DFT results

[PET-OMAD-S (machine-learned potential)] tetragonal AuCuSi2Y (space group I-4m2): shear modulus (Hill average) = 57.97 GPa, Young's modulus (Hill average) = 150.0 GPa, elastic constant C11 = 193.5 GPa, elastic constant C12 = 59.20 GPa, elastic constant C13 = 95.16 GPa, elastic constant C33 = 213.5 GPa
[BLYP] tetragonal AlHf2 (100) surface (space group I4/mcm), 13.5-Å-thick slab (remark: doubtful: it includes the strain energy of another functional's geometry): surface energy = 1.65 J/m2